Calculated properties

- hexagonal Ni6PSn2 (P-62m, no. 189): DFT-PBE ΔH_f -0.3 eV/atom